{"compound": "Bi2Ir2O7", "space_group": "Fd-3m", "system": "(100) surface, ending in half a plane of Bi2Ir2 over O", "method": "r2SCAN", "outward relaxation of surface Bi atoms relative to the slab center [Å]": -0.27, "outward relaxation of surface Ir atoms relative to the slab center [Å]": -0.75}
{"compound": "LaSc(PO4)2", "space_group": "P-3m1", "system": "(10-12) surface, ending in O over PO3", "method": "r2SCAN", "calculated electronic band gap of the surface [eV]": 3.86}
{"compound": "orthorhombic Cu2HgSiSe2S2", "space_group": "Fmm2, No. 42", "system": "missing Se atom", "method": "r2SCAN with HSE06 band edges", "(2+/0) level relative to the valence band maximum [eV]": 0.06, "(2+/0) level's depth below the conduction band minimum [eV]": 1.26}
{"compound": "Co21Ge0.5W1.5B6", "space_group": "Fm-3m, No. 225", "system": "randomly mixed alloy", "method": "r2SCAN", "average Co–Ge nearest-neighbor distance [Å]": 2.34, "average Co–W nearest-neighbor distance [Å]": 2.38}
{"compound": "Li3SbO4", "space_group": "P2/c", "system": "Mg on Li's site, site 2e at 0 0.07 0.25, in the growth that favours it most", "method": "r2SCAN with HSE06 band edges", "energy of formation for net charge +1 with the electron chemical potential at the VBM [eV]": -2.90, "energy of formation for net charge -1 with the electron chemical potential at the VBM [eV]": 6.27}
{"compound": "rhombohedral NaVSe2 (01-12)", "space_group": "R-3m, No. 166", "system": "terminated by Se over NaV", "method": "r2SCAN", "outward relaxation of surface Se atoms relative to the slab center [Å]": -0.13}
{"compound": "orthorhombic Ba4In2O7 (021)", "space_group": "Cmcm, No. 63", "system": "terminated by a half layer of In over Ba", "method": "r2SCAN+rVV10", "offset of occupied surface levels above the VB edge [eV]": 0.19, "surface LUMO depth below the bulk conduction band minimum [eV]": 0.55, "mean of the two principal surface stresses (tension positive) [N/m]": 0.8}
{"compound": "Tl3BSe3", "space_group": "P21/m", "system": "Tl vacancy, site 2e at 0.19 0.25 0.02", "method": "r2SCAN+rVV10 with HSE06 band edges", "(0/-) level relative to the valence band maximum [eV]": 0.01, "(0/-) level's depth below the conduction band minimum [eV]": 1.22}
{"compound": "gallium monophosphide", "system": "O_i migration, net charge 0", "method": "RPA+ on HSE06's orbitals", "activation energy for 3D migration [eV]": 2.37}
{"compound": "aluminium nitride", "system": "complex formed by a Zr-for-Al substitution and a Zr-for-Al substitution", "method": "HSE06", "remark": "shallow levels aren't counted", "maximum stable charge [e]": 2, "q_min (most negative stable charge) [e]": -2}
{"compound": "orthorhombic Ga2GeO5", "space_group": "Pnnm, No. 58", "system": "missing O atom, Wyckoff site 4g, x = 0.07, y = 0.14, z = 0", "method": "r2SCAN with HSE06 band edges", "remark": "further charges may be stable; The perfect crystal gains by a distortion that a defect or a carrier set off in another calculation, so it is probably unstable at 0 K, and these numbers are for the undistorted form", "(2+/0) level relative to the valence band maximum [eV]": 3.26, "(2+/0) level's depth below the conduction band minimum [eV]": 1.22}
{"compound": "zirconium(IV) oxide", "system": "H_i migration, tetragonal, singly positive", "method": "HSE06", "remark": "this method missed its lab check", "activation energy for 3D migration [eV]": 0.37}
{"compound": "Zn3TeS2", "space_group": "Cc", "system": "F on S's site, site 4a at 0.4 0.26 0.64", "method": "r2SCAN with HSE06 band edges", "remark": "further charges may be stable", "(+/-) level relative to the valence band maximum [eV]": 1.76, "(+/-) level's depth below the conduction band minimum [eV]": 0.82}
{"compound": "Ag2Te2S", "space_group": "C2/m", "system": "(001) surface, ending in S over Ag", "method": "r2SCAN+rVV10", "work function Φ [eV]": 5.07}
{"compound": "orthorhombic MgZrZn3 (010)", "space_group": "Cmcm, No. 63", "system": "terminated by Mg over Zn", "method": "r2SCAN", "work function Φ [eV]": 3.73}
{"compound": "Zr0.5Hf0.5O2", "space_group": "Pbca, No. 61", "system": "randomly mixed alloy", "method": "r2SCAN", "average volume per atom [Å³ per atom]": 11.2}